[DFT-HSE06] IrSbTe (P213): calculated minimum direct energy gap = 1.687 eV